orthorhombic Zn2BeO3 in Imm2, orthorhombic by r2SCAN meta-GGA → density 5.23 g/cm³, energy above competing phases 63 meV/atom, cohesive energy 4.54 eV/atom
antiperovskite Nd3TlN by r2SCAN meta-GGA → density 8.54 g/cm³, energy above competing phases -95 meV/atom, states at Fermi level 0.35 per eV per atom
orthorhombic Hf3Pd3Al2 in Cmcm, orthorhombic by r2SCAN meta-GGA → density 10.61 g/cm³, energy above competing phases 113 meV/atom, cohesive energy 5.46 eV/atom, states at Fermi level 0.71 per eV per atom
orthorhombic Cd3BeS4 in Pmn21, orthorhombic by r2SCAN meta-GGA → density 4.46 g/cm³, cohesive energy 3.24 eV/atom
hexagonal HfZrAu2Ga2 in P-6m2, hexagonal by r2SCAN meta-GGA → density 12.14 g/cm³, energy above competing phases -7 meV/atom, cohesive energy 4.73 eV/atom, states at Fermi level 0.29 per eV per atom
Nb2SnC MAX phase in P63/mmc, hexagonal by r2SCAN meta-GGA → density 8.26 g/cm³, cohesive energy 6.42 eV/atom, states at Fermi level 0.407 per eV per atom [expt.: density = 8.4 g/cm³ (theoretical density from lattice parameters)]
triclinic Cd8Zn3RhTe12 in P1, triclinic by r2SCAN+rVV10 → density 5.86 g/cm³, energy above competing phases 82 meV/atom, cohesive energy 2.58 eV/atom
In4SbSe3 in I4/mmm by r2SCAN+rVV10 → density 6.69 g/cm³, energy above competing phases 63 meV/atom, cohesive energy 3.16 eV/atom, states at Fermi level 0.34 per eV per atom